DFT results

MgSc2SiO6 in R3 by DFT (PBEsol) -> bulk modulus 167 GPa
LiScAuIn in F-43m by DFT (PBEsol) -> bulk modulus 93 GPa
NbMo2RuN4 in P3m1 by PET-MAD-S 1.6 (machine-learned potential) -> bulk modulus 275 GPa
Ba2CaWO6 in I4/m by DFT (PBEsol) -> bulk modulus 123 GPa
V9TiRe2 in Cmmm by r2SCAN meta-GGA -> bulk modulus 217 GPa
MoPbO2 in C2/m by rVV10 -> bulk modulus 91 GPa
Zn4TaNbN6 in C2 by PET-OMat-S (machine-learned potential) -> bulk modulus 146 GPa
Au2NaAg5 in Cmmm by r2SCAN meta-GGA -> bulk modulus 92 GPa
Cd3HgSSe2Te in Cm by DFT (PBEsol) -> bulk modulus 51 GPa
Ga4PAs2Sb in Pmm2 by r2SCAN meta-GGA -> bulk modulus 69 GPa
Cu2ZnI2Cl2 in Cmm2 by DFT (PBEsol) -> bulk modulus 30 GPa
LiBaInSb2 in I-4m2 by DFT (PBEsol) -> bulk modulus 38 GPa
Sr2YFeO6 in Fm-3m by DFT (PBEsol) (remark: not the ground state) -> bulk modulus 154 GPa
Zr2InN in R3m by MACE-MPA-0 (machine-learned potential) -> bulk modulus 144 GPa
SrCaLi2Sn2 in P-3m1 by r2SCAN meta-GGA -> bulk modulus 32 GPa
Pb4CdTe5 in R-3m by GFN1-xTB (tight binding) -> bulk modulus 78 GPa
SrCa2Mg6Sb6 in P-31m by DFT (PBEsol) -> bulk modulus 42 GPa
YTeBr in Pmmn by PET-MAD-S 1.6+D3(BJ) (machine-learned potential) -> bulk modulus 23 GPa
WFe2Ni in I4/mmm by DFT (PBEsol) -> bulk modulus 263 GPa
ZnCdSn3O8 in Cm by DFT (PBEsol) -> bulk modulus 123 GPa
At2Cl in C2 by DFT-LDA -> bulk modulus 15 GPa
Tl3Ga3SeS2Te3 in P1 by r²SCAN+D3(BJ) -> bulk modulus 18 GPa
Sc6Ir3Cu2Ag in Immm by PET-OMat-S (machine-learned potential) -> bulk modulus 122 GPa
NbW3 in P4/mmm by PET-MAD-S 1.6 (machine-learned potential) -> bulk modulus 201 GPa